Formula & System & Functional & Remark & Result \\
\hline
bare TiSi$_2$ (001) substrate (C54 phase) & N atom (bonded to 2 C and Ta) of intact adsorbed Ta(NtBu)(NEt2)3, coverage 0.64 per nm² & RPBE ΔSCF on r2SCAN+rVV10 geometries & its lab check passed, but had no case like this; the thin slab distorts; the surface is metastable, as it has a lower form; partly dissociated, with a bond stretched by over 18%; at best metastable, as a reacted form is lower; a bond of the surface opens; a charge-transfer final state, so the main line may lie higher & N 1s binding energy (referenced to the Fermi level, calibrated to one measured line) 397.98 eV \\
amorphous Si$_3$N$_4$ surface bearing 4.3 F nm⁻² and 4.3 NH nm⁻² & surface N atom (bonded to H and 2 Si, and to Zr of the adsorbate; 0.8 Å below the adsorbate-free surface's top heavy atom) beside intact adsorbed ZrCl4, coverage 0.86 per nm² & HSE06 ΔSCF on r2SCAN+rVV10 geometries & its lab check passed, but had no case like this; one small patch, and a learned potential made the glass; the surface is metastable, as it has a lower form & N 1s BE (vs. E$_{vac}$ of the adsorbate-free surface, one-point calibration to experiment) 403.51 eV; nitrogen 1s core-electron binding energy shift (ΔCEBE) from the same level in the substrate 0.60 eV \\
(2×1)-reconstructed Ge(100) surface with one Ge–OH and one Ge–H per dimer, all Ge–OH on the same side of the row & N atom (in C9H17N2Zr; bonded to 2 C and Zr; accepting an H bond from O; one of 2 alike) of the adsorbed product of the step O-H* + ZrCp(NMe2)3 → O-Zr(C5H5)(NMe2)2* + HNMe2, coverage 0.78 per nm² & r2SCAN ΔSCF on r2SCAN+rVV10 geometries & its lab check passed, but had no case like this; the product may have lower forms & N 1s BE (vs. E$_{vac}$ of the adsorbate-free surface, one-point calibration to experiment) 402.33 eV \\
F/Si(100)-(2×1) (1 ML, one F per dimer atom) & N atom (bonded to 2 C and Hf; N-C 1.45 Å, N-Hf 2.06 Å) of intact adsorbed HfCp(NMe2)3, coverage 0.85 per nm² & r2SCAN ΔSCF on r2SCAN+rVV10 geometries & its lab check passed, but had no case like this; partly dissociated, with a bond stretched by over 18%; at best metastable, as a reacted form is lower & N 1s BE (vs. E$_{vac}$ of the adsorbate-free surface, one-point calibration to experiment) 403.48 eV \\